Relaxed structures from a DFT study of interstitial O near the interface of amorphous Al2O3 on amorphous SiO2

They can include metastable forms and reference structures, such as a clean host or a free molecule. Learned potentials proposed many of the starting structures, and made any amorphous part.

A periodic cell (Al52O149Si35, charge +2), relaxed in r2SCAN:
236
Lattice="11 0 0 0 11 0 0 0 24.3453" pbc="T T T"
Al 2.45 8.352 0.025
Al 5.368 0.971 0.14
Al 2.529 2.9 0.128
O 2.898 6.325 0.175
Si 7.148 7.386 0.215
O 1.087 1.924 0.36
Si 8.916 5.121 0.388
O 4.255 8.65 0.353
O 4.092 2.138 0.509
Al 6.019 4.789 0.556
O 2.463 10.245 0.576
Al 0.976 0.173 0.71
Al 10.551 2.776 0.804
O 9.438 1.531 1.135
O 7.672 4.318 1.126
O 6.093 6.517 1.157
Al 9.865 7.739 1.213
O 8.109 8.286 1.219
O 9.568 6.01 1.623
Al 3.903 9.94 1.622
O 1.904 7.962 1.68
O 5.162 0.172 1.753
O 2.657 3.699 1.765
Al 2.408 6.274 1.914
O 5.456 4.087 2.058
Al 4.19 2.928 2.171
O 10.931 3.512 2.371
O 0.672 10.821 2.45
Al 8.516 1.244 2.531
O 10.552 8.5 2.581
Al 7.423 9.07 2.793
O 7.516 10.814 2.782
O 1.185 5.511 2.926
Al 5.445 6.762 2.886
O 5.8 8.46 2.915
Al 1.302 9.149 2.859
Al 7.133 4.088 2.971
Al 10.339 5.118 2.964
O 7.113 2.253 3.108
Al 1.529 3.668 3.194
O 3.701 6.408 3.178
O 3.099 9.834 3.186
Al 5.949 0.842 3.275
O 4.442 1.984 3.636
O 8.771 4.369 3.68
Al 0.365 0.833 3.844
O 9.655 1.351 3.896
O 1.671 1.983 3.891
O 6.386 5.598 3.906
O 8.405 8.342 4.041
O 10.172 6.242 4.307
Al 10.22 7.975 4.299
O 2.766 4.062 4.443
O 1.01 8.501 4.506
Al 3.881 10.275 4.691
O 5.569 10.824 4.719
Al 3.048 5.748 4.789
Al 3.186 2.332 4.983
Al 9.46 2.399 5.306
O 10.889 3.416 5.33
Al 9.143 5.177 5.346
O 0.314 10.838 5.364
O 3.022 0.538 5.599
Al 6.234 5.935 5.734
Al 7.89 8.205 5.748
O 3.592 8.823 5.668
O 4.429 5.697 5.822
O 8.013 6.382 5.992
Al 1.902 8.323 5.981
O 8.028 10.038 6.016
O 8.421 3.617 6.055
O 2.023 6.583 6.145
O 6.113 7.737 6.095
O 9.855 8.341 6.152
Al 6.551 10.989 6.247
Al 9.754 10.367 6.322
Al 1.607 0.169 6.565
O 9.715 1.211 6.586
O 6.68 1.62 6.656
O 3.566 2.955 6.679
O 10.309 5.497 6.716
Al 4.787 8.533 6.924
Al 0.017 3.942 6.987
O 6.134 4.579 6.996
Al 7.151 3.165 7.165
Al 4.374 4.54 7.27
O 1.668 9.533 7.344
O 5.763 9.936 7.372
Al 9.831 6.942 7.611
O 1.294 1.486 7.677
O 1.582 4.233 7.656
Al 1.871 5.946 7.884
O 10.428 10.364 8.054
Al 2.548 2.801 8.253
O 10.128 3.126 8.325
O 3.588 5.862 8.342
Al 10.539 1.36 8.35
O 0.468 6.987 8.441
O 9.141 0.045 8.517
O 8.736 8.137 8.529
O 3.959 8.806 8.521
O 8.731 5.692 8.708
O 7.375 3.3 8.966
O 4.271 3.589 8.971
Al 2.387 9.424 9.027
Al 5.606 9.551 9.116
Al 8.99 4.053 9.33
Al 7.681 6.944 9.33
O 6.099 7.744 9.499
Al 8.763 9.598 9.494
O 5.029 0.172 9.73
O 1.923 2.746 9.933
Al 5.841 3.604 9.857
O 7.144 10.048 9.864
O 2.399 10.898 9.979
Al 3.731 5.306 10.14
O 1.749 5.463 10.1
O 10.854 1.074 10.181
Al 0.666 6.893 10.225
O 1.881 8.217 10.296
O 5.613 5.237 10.433
Al 6.597 0.606 10.661
O 8.264 1.154 10.93
Al 1.572 1.279 10.852
O 9.747 4.158 10.891
O 9.682 9.868 10.907
O 3.981 6.836 11.124
O 7.758 6.795 11.078
O 10.287 7.279 11.137
Al 3.979 10.883 11.124
Si 9.683 0.443 11.214
O 5.915 2.403 11.156
Al 1.494 3.986 11.247
Al 5.839 6.926 11.208
Si 2.934 7.986 11.596
O 3.286 4.162 11.684
O 3.739 9.309 11.774
O 5.661 10.992 12.048
O 3.015 0.977 12.119
Si 9.024 7.121 12.111
O 0.923 2.451 12.204
O 7.569 3.99 12.275
Si 9.144 4.326 12.393
O 0.87 5.089 12.496
O 10.182 0.704 12.726
Si 6.404 2.984 12.655
O 2.003 7.451 12.784
O 6.005 7.764 12.755
O 9.217 5.805 13.016
O 8.548 8.31 13.09
Si 10.78 2.082 13.344
Si 3.659 4.045 13.289
O 9.745 3.287 13.44
O 5.266 3.899 13.351
Si 1.61 6.054 13.545
Si 6.013 0.284 13.598
O 6.813 1.714 13.576
Si 3.183 1.126 13.759
Si 7.06 8.435 13.778
O 3.058 2.719 14.02
O 3.007 5.332 14.03
O 6.831 10.026 14.137
O 4.588 0.547 14.304
O 2.062 0.221 14.467
O 0.614 6.441 14.728
O 0.14 1.807 14.884
O 7.054 7.721 15.228
Si 1.006 0.66 15.618
O 0.154 10.416 16.147
Si 10.954 6.542 16.185
O 9.786 5.441 16.43
O 10.308 8.009 16.434
O 1.804 1.299 16.844
Si 6.869 7.847 16.823
O 1.135 6.303 17.248
O 5.393 7.31 17.21
O 7.095 9.421 17.28
Si 10.659 9.354 17.259
O 8.149 1.181 17.615
O 1.731 3.762 17.634
O 7.784 6.726 17.553
Si 8.828 5.515 17.743
O 3.217 8.358 17.917
O 8.185 4.011 17.952
Si 1.874 2.246 18.127
O 9.428 9.961 18.095
Si 7.951 10.581 18.082
Si 1.868 5.258 18.216
O 3.421 5.717 18.245
Si 4.223 7.133 18.277
O 0.722 8.997 18.408
Si 8.004 2.519 18.59
O 3.302 2.016 18.86
O 9.734 6.053 18.986
Si 2.203 9.013 18.987
O 0.744 1.788 19.225
O 6.523 2.282 19.245
O 2.599 10.529 19.279
O 7.26 10.75 19.552
O 1.126 5.244 19.671
O 4.729 7.276 19.829
Si 3.323 0.801 19.933
O 9.047 2.436 19.858
Si 6.325 0.938 20.155
O 4.82 0.404 20.252
Si 10.69 5.738 20.254
O 2.336 8.113 20.334
Si 0.801 1.412 20.812
Si 3.672 7.516 21.041
O 9.767 4.699 21.075
O 2.382 1.247 21.204
Si 9.571 3.135 21.234
O 10.979 0.095 21.251
O 0.004 6.841 21.361
O 0.04 2.571 21.644
O 6.639 1.327 21.667
O 3.377 6.184 21.896
O 4.295 8.617 22.05
O 9.933 8.976 22.124
O 8.524 2.872 22.439
Si 10.132 10.522 22.521
Si 0.032 7.864 22.591
O 8.715 0.257 22.734
Si 7.72 1.519 22.834
O 1.537 8.35 22.921
O 2.499 4.054 23.233
Si 3.446 5.345 23.271
Si 5.089 9.12 23.33
O 5.173 10.69 23.375
O 6.503 8.328 23.46
O 4.973 4.886 23.579
O 8.025 6.196 23.855
O 10.883 10.518 23.935
O 10.497 7.35 24.029
O 6.893 1.72 24.203
O 10.033 4.147 24.193

A periodic cell (Al52O149Si35), relaxed in r2SCAN:
236
Lattice="11 0 0 0 11 0 0 0 24.3453" pbc="T T T"
Al 2.386 8.431 0.009
Al 5.354 0.981 0.121
Al 2.49 2.897 0.116
O 2.881 6.347 0.168
Si 7.095 7.37 0.202
O 1.039 1.933 0.335
Si 8.871 5.108 0.36
O 4.191 8.71 0.35
O 4.056 2.126 0.474
Al 5.98 4.773 0.537
O 2.383 10.304 0.585
Al 0.867 0.206 0.751
Al 10.511 2.773 0.822
O 7.629 4.303 1.089
O 6.038 6.504 1.139
Al 9.829 7.71 1.119
O 9.438 1.5 1.157
O 8.073 8.271 1.184
O 9.504 6.004 1.597
Al 3.825 10.005 1.618
O 5.131 0.187 1.738
O 2.646 3.686 1.744
O 1.877 8.018 1.66
Al 2.37 6.331 1.896
O 5.426 4.058 2.025
Al 4.163 2.902 2.149
O 10.918 3.482 2.386
O 10.501 8.489 2.472
O 0.611 10.867 2.504
Al 8.518 1.232 2.558
O 1.14 5.53 2.835
Al 7.423 9.061 2.776
Al 1.244 9.194 2.84
O 7.503 10.8 2.765
Al 10.28 5.076 2.921
Al 5.399 6.751 2.877
O 5.819 8.427 2.919
Al 7.099 4.064 2.959
O 7.087 2.231 3.08
Al 1.527 3.711 3.165
O 3.647 6.461 3.173
O 3.058 9.883 3.191
Al 5.929 0.836 3.267
O 4.438 2.011 3.638
O 8.727 4.332 3.639
Al 0.366 0.916 3.915
O 1.708 2.028 3.856
O 6.298 5.561 3.881
O 9.616 1.328 3.957
Al 10.182 7.88 4.147
O 8.411 8.368 4.053
O 10.165 6.168 4.272
O 2.715 4.146 4.447
O 0.888 8.525 4.435
Al 3.841 10.295 4.718
O 5.568 10.783 4.682
Al 2.968 5.846 4.804
Al 3.177 2.405 4.986
Al 9.105 5.139 5.321
Al 9.409 2.376 5.372
O 10.876 3.318 5.388
O 0.366 0.028 5.48
O 3.069 0.623 5.616
Al 6.159 5.91 5.703
Al 7.816 8.155 5.742
O 3.415 8.859 5.674
O 4.347 5.757 5.842
O 7.922 6.332 5.904
O 8.332 3.613 6.011
O 1.91 6.691 6.149
O 6.04 7.728 6.083
O 9.759 7.844 6.132
Al 1.584 8.464 6.053
O 8.11 9.958 6.135
Al 6.58 10.956 6.214
Al 9.797 10.566 6.517
Al 1.689 0.287 6.632
O 6.61 1.595 6.61
O 10.673 8.865 6.623
O 9.535 1.312 6.749
O 3.518 3.013 6.698
O 10.219 5.385 6.754
Al 4.66 8.524 6.878
Al -0.001 3.88 7.027
O 6.066 4.557 6.965
Al 7.092 3.134 7.134
Al 4.321 4.58 7.275
O 5.656 9.937 7.25
O 1.756 9.703 7.449
O 1.545 4.275 7.704
O 1.279 1.56 7.752
Al 1.845 5.987 7.828
Al 9.796 6.748 7.751
Al 2.532 2.871 8.303
O 10.068 10.635 8.3
Al 10.533 1.379 8.43
O 10.129 3.139 8.423
O 3.542 5.908 8.352
O 0.442 6.895 8.519
O 8.818 8.108 8.56
O 4.011 8.778 8.554
O 8.655 5.681 8.793
O 7.332 3.293 8.948
O 4.241 3.644 8.997
Al 5.708 9.605 9.005
Al 2.469 9.462 9.067
Al 8.951 9.718 9.274
Al 8.95 4.03 9.384
O 7.325 10.365 9.364
Al 7.743 7.034 9.452
O 6.22 7.921 9.647
O 5.071 0.129 9.733
Al 5.82 3.659 9.855
O 1.94 2.771 9.995
O 2.46 10.918 10.039
Al 3.719 5.37 10.159
O 1.797 5.478 10.243
O 10.873 1.081 10.262
Al 0.714 6.891 10.288
O 1.91 8.246 10.319
O 5.62 5.304 10.418
Al 6.687 0.648 10.528
Al 1.613 1.284 10.887
O 8.312 1.251 10.917
O 9.77 4.179 10.919
O 9.538 9.891 10.888
O 5.92 2.43 11.137
O 4.019 6.9 11.149
Si 9.668 0.442 11.245
O 7.793 6.768 11.177
O 10.338 7.267 11.211
Al 4.053 10.871 11.151
Al 1.545 3.986 11.333
Al 5.868 6.986 11.255
Si 2.946 8.017 11.64
O 3.346 4.17 11.74
O 3.701 9.358 11.906
O 5.827 10.946 11.972
O 3.128 1.033 12.121
Si 9.075 7.1 12.179
O 0.967 2.395 12.266
O 7.595 4.014 12.259
Si 9.177 4.318 12.421
Si 6.442 2.991 12.629
O 0.907 4.978 12.649
O 10.169 0.659 12.768
O 2.003 7.403 12.78
O 6.031 7.803 12.808
O 9.27 5.779 13.085
O 8.607 8.283 13.169
Si 3.724 4.06 13.335
Si 10.787 2.04 13.363
O 9.733 3.229 13.446
O 5.33 3.897 13.382
Si 6.115 0.275 13.534
O 6.88 1.72 13.535
Si 1.653 6.019 13.594
Si 3.266 1.145 13.756
Si 7.107 8.443 13.815
O 3.137 2.727 14.078
O 3.083 5.352 14.084
O 4.68 0.529 14.233
O 6.92 10.045 14.151
O 2.146 0.242 14.477
O 0.686 6.467 14.784
O 0.162 1.776 14.904
O 7.062 7.735 15.267
Si 1.063 0.647 15.616
O 0.231 10.38 16.124
Si 10.965 6.543 16.206
O 9.785 5.446 16.416
O 10.307 8.006 16.447
O 1.829 1.289 16.861
Si 6.87 7.847 16.858
O 5.396 7.298 17.234
Si 10.675 9.359 17.247
O 1.116 6.297 17.304
O 7.087 9.422 17.315
O 8.142 1.195 17.602
O 1.725 3.75 17.65
O 7.793 6.73 17.579
Si 8.831 5.511 17.735
O 8.172 4.012 17.926
O 3.211 8.356 17.913
Si 1.871 2.233 18.146
O 9.444 10.002 18.051
Si 7.958 10.598 18.078
Si 1.863 5.243 18.247
O 3.415 5.711 18.263
Si 4.213 7.133 18.286
O 0.715 9.007 18.415
Si 7.997 2.529 18.584
O 3.301 2.02 18.88
O 9.754 6.016 18.972
Si 2.198 9.011 18.982
O 0.745 1.752 19.236
O 6.514 2.291 19.232
O 2.605 10.524 19.28
O 7.286 10.773 19.556
O 1.129 5.201 19.702
O 9.047 2.46 19.846
O 4.714 7.283 19.84
Si 3.326 0.793 19.941
O 4.829 0.394 20.227
Si 6.329 0.952 20.151
Si 10.687 5.722 20.259
O 2.318 8.106 20.322
Si 0.797 1.392 20.834
Si 3.644 7.52 21.045
O 9.764 4.709 21.107
O 2.386 1.236 21.214
Si 9.568 3.141 21.237
O 0.001 0.072 21.296
O 0.002 6.88 21.299
O 0.038 2.571 21.63
O 6.621 1.333 21.662
O 3.349 6.185 21.891
O 4.25 8.633 22.05
O 9.883 8.967 22.136
O 8.515 2.875 22.432
Si 10.108 10.504 22.544
Si 0.003 7.865 22.561
O 8.701 0.267 22.718
Si 7.707 1.528 22.822
O 1.5 8.376 22.899
O 2.461 4.066 23.231
Si 3.41 5.356 23.275
Si 5.045 9.137 23.33
O 5.155 10.705 23.352
O 6.44 8.317 23.456
O 4.939 4.883 23.556
O 7.972 6.187 23.829
O 10.488 7.262 23.97
O 10.822 10.474 23.977
O 6.874 1.731 24.187
O 10.005 4.138 24.2

A periodic cell (Al52O149Si35, charge +2), relaxed in r2SCAN:
236
Lattice="11 0 0 0 11 0 0 0 24.3453" pbc="T T T"
Al 2.38 8.452 0.015
Al 5.352 1.011 0.081
Al 2.516 2.915 0.068
O 2.892 6.38 0.159
Si 7.138 7.472 0.227
O 1.063 1.967 0.34
O 4.091 2.183 0.45
Si 8.918 5.216 0.359
O 4.187 8.739 0.355
Al 6.023 4.87 0.517
O 2.359 10.334 0.58
Al 10.544 2.858 0.747
Al 0.847 0.237 0.762
O 9.458 1.579 1.006
O 7.676 4.385 1.104
O 6.077 6.587 1.154
Al 9.878 7.799 1.21
O 8.113 8.336 1.249
Al 3.808 10.058 1.57
O 5.117 0.228 1.715
O 2.676 3.744 1.699
O 9.495 6.072 1.654
O 1.878 8.041 1.687
Al 2.419 6.366 1.877
O 5.455 4.139 2.012
Al 4.198 2.966 2.1
Al 8.47 1.237 2.331
O 10.927 3.577 2.348
O 0.616 10.902 2.533
O 10.54 8.516 2.615
O 7.471 10.84 2.728
Al 7.443 9.091 2.835
Al 7.109 4.129 2.902
Al 10.394 5.202 2.896
O 1.209 5.58 2.883
Al 5.453 6.794 2.879
Al 1.254 9.234 2.871
O 7.112 2.291 3.033
O 5.843 8.465 3.016
Al 1.562 3.724 3.09
Al 5.929 0.887 3.201
O 3.708 6.452 3.157
O 3.082 9.888 3.159
O 4.44 2.05 3.596
O 9.595 1.415 3.7
O 8.789 4.245 3.733
O 1.693 2.043 3.782
Al 0.297 1.005 3.896
O 6.404 5.611 3.887
O 8.42 8.473 4.146
O 10.13 6.268 4.241
O 2.708 4.112 4.429
Al 10.209 8.019 4.36
O 0.945 8.711 4.573
Al 3.041 5.789 4.739
Al 3.831 10.311 4.669
O 5.536 10.929 4.695
Al 9.169 2.755 4.781
Al 3.136 2.365 4.913
Al 9.141 5.31 5.349
O 10.796 3.014 5.399
O 0.037 0.16 5.534
O 2.88 0.538 5.533
O 8.239 1.303 5.628
O 3.552 8.83 5.617
Al 6.199 5.967 5.72
O 4.411 5.717 5.801
Al 7.978 8.171 5.868
O 7.941 6.359 6.008
Al 1.861 8.352 5.993
O 8.461 3.766 6.095
O 1.998 6.604 6.083
O 6.117 7.764 6.189
O 9.85 8.067 6.193
Al 6.543 10.912 6.156
O 8.002 9.946 6.277
Al 9.46 10.953 6.369
Al 1.503 0.162 6.575
O 3.616 2.932 6.607
O 7.143 1.567 6.659
O 10.373 5.435 6.661
Al 10.95 3.829 6.907
Al 4.727 8.56 6.88
O 6.092 4.549 6.984
Al 7.281 3.333 7.234
Al 4.339 4.529 7.217
O 5.54 10.09 7.261
O 1.672 9.545 7.368
O 1.55 4.138 7.582
Al 9.887 6.873 7.604
O 1.43 1.447 7.743
Al 1.815 5.87 7.761
O 9.742 0.84 7.991
O 10.077 10.36 8.014
Al 2.63 2.782 8.207
O 3.503 5.757 8.333
O 10.169 3.189 8.398
O 0.505 6.911 8.447
O 8.807 8.078 8.537
O 4.009 8.731 8.516
O 8.734 5.66 8.725
Al 0.103 1.778 8.925
O 7.383 3.306 9.002
O 4.228 3.457 8.951
Al 2.454 9.399 9.035
Al 5.706 9.59 9.009
Al 8.891 9.671 9.226
O 7.32 10.396 9.297
Al 9.014 4.073 9.424
Al 7.77 6.973 9.416
O 6.244 7.9 9.628
O 5.072 0.067 9.773
O 1.651 2.623 9.881
Al 5.789 3.59 9.852
O 2.483 10.843 10.045
Al 3.645 5.308 10.17
O 1.718 5.387 10.198
Al 0.697 6.853 10.235
O 1.904 8.196 10.296
O 10.957 0.844 10.405
O 5.541 5.23 10.372
Al 6.694 0.599 10.571
O 9.534 9.773 10.812
O 9.903 4.055 10.931
O 8.336 1.122 11.014
Al 1.69 1.153 11.036
O 5.939 2.339 11.096
O 7.762 6.632 11.132
O 3.983 6.834 11.137
O 10.287 7.151 11.132
Al 5.851 6.925 11.233
Al 4.089 10.767 11.201
Si 9.665 0.279 11.33
Al 1.388 3.927 11.319
O 3.239 4.031 11.648
Si 2.909 7.95 11.643
O 3.678 9.273 11.945
O 5.83 10.88 11.998
O 7.646 3.905 12.14
Si 9.047 6.995 12.139
O 3.156 0.944 12.157
O 0.96 2.301 12.299
Si 9.217 4.21 12.423
Si 6.458 2.939 12.584
O 0.842 4.899 12.666
O 1.917 7.32 12.724
O 10.195 0.503 12.839
O 6.04 7.752 12.776
O 9.255 5.681 13.053
O 8.601 8.195 13.109
O 5.32 3.897 13.217
Si 3.702 3.995 13.248
Si 10.784 1.917 13.414
O 9.706 3.091 13.438
O 6.856 1.693 13.531
Si 6.138 0.22 13.561
Si 1.608 5.952 13.589
Si 3.298 1.081 13.815
Si 7.118 8.378 13.803
O 3.076 5.299 13.974
O 3.193 2.675 14.054
O 6.979 9.994 14.123
O 4.705 0.446 14.269
O 2.157 0.21 14.52
O 0.683 6.402 14.8
O 0.174 1.723 14.948
O 7.077 7.697 15.26
Si 1.085 0.609 15.686
Si 10.973 6.508 16.239
O 0.25 10.347 16.176
O 9.792 5.415 16.451
O 10.328 7.978 16.46
O 1.864 1.278 16.899
Si 6.875 7.821 16.861
O 5.39 7.282 17.207
O 1.137 6.267 17.316
Si 10.676 9.32 17.291
O 7.091 9.397 17.318
O 8.146 1.165 17.636
O 7.789 6.7 17.584
O 1.733 3.726 17.702
Si 8.836 5.491 17.773
O 3.207 8.341 17.913
O 8.197 3.986 17.982
O 9.438 9.96 18.081
Si 7.954 10.566 18.109
Si 1.89 2.212 18.201
Si 1.877 5.226 18.283
O 3.427 5.698 18.288
Si 4.221 7.123 18.277
O 0.714 8.979 18.46
Si 8.007 2.497 18.625
O 3.317 2.006 18.938
O 9.759 6.029 19.001
Si 2.21 8.998 18.996
O 0.76 1.708 19.277
O 6.524 2.266 19.275
O 2.628 10.509 19.296
O 7.283 10.743 19.589
O 1.133 5.205 19.733
O 4.744 7.294 19.823
O 9.052 2.399 19.894
Si 3.343 0.767 19.986
Si 6.341 0.931 20.196
O 4.842 0.374 20.295
Si 10.685 5.705 20.287
O 2.337 8.1 20.34
Si 0.812 1.358 20.878
Si 3.679 7.519 21.027
O 9.753 4.674 21.104
O 2.398 1.196 21.263
Si 9.588 3.107 21.261
O 0.013 0.049 21.372
O 10.994 6.821 21.382
O 6.641 1.335 21.712
O 0.065 2.555 21.664
O 3.372 6.189 21.873
O 4.292 8.608 22.056
O 9.873 8.93 22.186
O 8.574 2.84 22.498
Si 0.002 7.84 22.608
Si 10.103 10.465 22.592
O 8.688 0.21 22.757
Si 7.744 1.502 22.86
O 1.492 8.38 22.916
O 2.472 4.1 23.212
Si 3.423 5.386 23.259
Si 5.04 9.173 23.327
O 5.068 10.745 23.335
O 6.48 8.443 23.514
O 4.954 4.927 23.568
O 7.982 6.271 23.847
O 10.508 7.284 24.061
O 10.784 10.433 24.055
O 6.919 1.686 24.25
O 10.054 4.263 24.185

A periodic cell (Al52O149Si35), relaxed in r2SCAN:
236
Lattice="11 0 0 0 11 0 0 0 24.3453" pbc="T T T"
Al 5.357 1.005 0.129
Al 2.544 2.94 0.102
Al 2.401 8.483 0.051
O 2.889 6.388 0.183
O 1.092 1.984 0.336
Si 7.162 7.48 0.275
Si 8.919 5.207 0.363
O 4.214 8.734 0.376
O 4.111 2.197 0.481
Al 6.022 4.88 0.561
O 2.422 10.345 0.59
Al 10.553 2.871 0.717
Al 0.913 0.251 0.776
O 9.408 1.628 0.868
O 7.678 4.383 1.099
O 6.097 6.59 1.183
Al 9.888 7.779 1.264
O 8.138 8.331 1.294
O 9.522 6.049 1.647
Al 3.849 10.04 1.636
O 5.139 0.231 1.744
O 2.707 3.779 1.706
O 1.897 8.067 1.712
Al 2.418 6.383 1.914
Al 4.214 2.977 2.149
O 5.465 4.156 2.05
Al 8.502 1.27 2.265
O 10.97 3.618 2.276
O 0.654 10.912 2.525
O 10.548 8.519 2.649
O 7.514 10.859 2.654
Al 7.135 4.124 2.944
Al 10.361 5.166 2.938
O 1.206 5.601 2.921
Al 5.487 6.804 2.933
Al 7.46 9.133 2.886
Al 1.264 9.25 2.917
O 7.124 2.294 3.002
O 5.857 8.485 2.99
Al 1.574 3.74 3.086
O 3.732 6.466 3.158
O 3.106 9.91 3.207
Al 5.984 0.882 3.254
O 9.683 1.531 3.514
O 4.454 2.054 3.622
O 8.806 4.203 3.729
O 1.698 2.072 3.786
Al 0.293 1.04 3.902
O 6.448 5.62 3.92
O 10.06 6.254 4.249
O 8.422 8.536 4.209
O 2.735 4.119 4.405
Al 10.202 8.001 4.404
O 0.958 8.684 4.581
Al 3.061 5.789 4.735
Al 3.907 10.358 4.717
O 5.607 10.938 4.717
Al 3.151 2.373 4.941
Al 9.04 2.544 4.859
Al 9.064 5.218 5.343
O 10.695 2.898 5.447
O 0.05 0.136 5.493
O 2.889 0.561 5.548
O 8.281 1.085 5.566
O 3.572 8.837 5.598
O 4.433 5.689 5.775
Al 6.229 5.96 5.803
Al 7.97 8.218 5.942
O 8.268 3.691 6.05
O 2 6.594 6.045
Al 1.896 8.352 5.984
O 7.979 6.371 6.067
O 6.118 7.738 6.177
O 9.883 8.05 6.204
Al 6.665 0.23 6.291
Al 9.416 10.964 6.318
O 7.993 9.909 6.512
Al 1.486 0.157 6.559
O 3.552 3.001 6.624
O 10.326 5.356 6.627
Al 4.775 8.613 6.842
Al 10.907 3.765 6.907
O 6.254 1.726 7.08
O 6.084 4.665 7.144
Al 7.077 3.195 7.225
Al 4.33 4.559 7.224
O 5.59 10.095 7.213
O 1.691 9.536 7.349
O 1.491 4.128 7.591
Al 9.84 6.816 7.559
O 1.423 1.434 7.747
Al 1.778 5.853 7.698
O 9.745 0.798 7.995
O 10.178 10.349 7.976
Al 2.601 2.797 8.202
O 3.447 5.782 8.306
O 10.154 3.161 8.412
O 0.476 6.868 8.407
O 8.802 8.063 8.508
O 4.021 8.738 8.485
O 8.779 5.676 8.745
Al 0.073 1.742 8.905
Al 5.713 9.62 8.94
O 7.39 3.345 9.031
O 4.145 3.528 9.016
Al 2.466 9.384 9.002
Al 8.887 9.693 9.096
O 7.314 10.395 9.303
Al 8.99 4.063 9.391
Al 7.773 6.978 9.397
O 6.24 7.892 9.614
O 5.048 0.053 9.76
Al 5.792 3.588 9.806
O 1.631 2.607 9.89
O 2.463 10.812 10.044
Al 3.632 5.258 10.122
O 1.697 5.366 10.221
Al 0.676 6.828 10.18
O 1.89 8.171 10.262
O 10.94 0.834 10.405
O 5.529 5.214 10.386
Al 6.671 0.603 10.518
O 9.51 9.761 10.72
O 9.876 4.039 10.924
Al 1.673 1.134 11.013
O 8.306 1.111 11.026
O 5.913 2.339 11.078
O 7.765 6.623 11.117
O 3.963 6.805 11.105
O 10.312 7.138 11.149
Al 5.833 6.91 11.183
Al 4.071 10.733 11.171
Si 9.632 0.245 11.286
Al 1.365 3.907 11.312
Si 2.892 7.92 11.603
O 3.207 3.998 11.666
O 3.654 9.245 11.935
O 5.812 10.869 11.973
O 3.146 0.919 12.144
Si 9.047 6.973 12.116
O 7.617 3.905 12.172
O 0.944 2.262 12.305
Si 9.194 4.19 12.408
Si 6.43 2.923 12.56
O 0.829 4.857 12.69
O 1.923 7.296 12.716
O 10.158 0.457 12.811
O 6.027 7.723 12.751
O 9.248 5.663 13.046
O 8.597 8.172 13.099
O 5.293 3.862 13.232
Si 3.677 3.965 13.246
Si 10.745 1.873 13.379
O 9.686 3.064 13.425
Si 6.123 0.203 13.525
O 6.83 1.678 13.52
Si 1.606 5.93 13.569
Si 3.291 1.056 13.79
Si 7.105 8.361 13.762
O 3.061 5.269 13.992
O 3.174 2.643 14.065
O 6.962 9.974 14.098
O 4.693 0.416 14.256
O 2.154 0.184 14.514
O 0.693 6.407 14.793
O 0.124 1.666 14.924
O 7.06 7.689 15.237
Si 1.082 0.603 15.66
Si 10.997 6.513 16.228
O 0.293 10.332 16.209
O 9.827 5.413 16.47
O 10.338 7.976 16.471
Si 6.887 7.826 16.833
O 1.853 1.318 16.858
O 5.407 7.298 17.227
O 1.164 6.295 17.31
Si 10.697 9.311 17.307
O 7.12 9.403 17.285
O 8.171 1.174 17.622
O 7.805 6.707 17.561
O 1.75 3.758 17.693
Si 8.861 5.512 17.78
O 3.223 8.352 17.932
O 8.222 4.004 17.993
O 9.457 9.964 18.085
Si 7.973 10.572 18.085
Si 1.9 2.236 18.165
Si 1.889 5.252 18.283
O 3.443 5.714 18.305
Si 4.24 7.138 18.298
O 0.721 8.958 18.489
Si 8.034 2.503 18.617
O 3.332 2.015 18.89
O 9.768 6.079 19.01
Si 2.222 9.007 19.014
O 0.775 1.742 19.248
O 6.549 2.271 19.261
O 2.626 10.529 19.273
O 7.284 10.74 19.556
O 1.134 5.233 19.727
O 4.761 7.303 19.842
O 9.082 2.396 19.876
Si 3.354 0.788 19.953
Si 6.36 0.931 20.181
O 4.852 0.392 20.259
Si 10.691 5.732 20.3
O 2.37 8.129 20.365
Si 0.827 1.395 20.851
O 9.739 4.684 21.07
Si 3.707 7.537 21.062
O 2.416 1.231 21.225
Si 9.595 3.117 21.249
O 0.021 0.087 21.321
O 0.014 6.811 21.427
O 0.086 2.593 21.637
O 6.673 1.309 21.69
O 3.391 6.204 21.895
O 4.35 8.619 22.07
O 9.943 8.959 22.161
O 8.572 2.837 22.463
Si 0.044 7.863 22.639
Si 10.148 10.497 22.574
O 8.714 0.208 22.734
Si 7.76 1.494 22.862
O 1.546 8.382 22.926
O 2.502 4.106 23.219
Si 3.437 5.405 23.293
O 5.092 10.755 23.35
Si 5.071 9.182 23.366
O 4.971 4.955 23.591
O 6.512 8.458 23.554
O 8.011 6.298 23.864
O 10.872 10.499 24.004
O 10.047 4.274 24.135
O 10.539 7.357 24.094
O 6.905 1.696 24.219
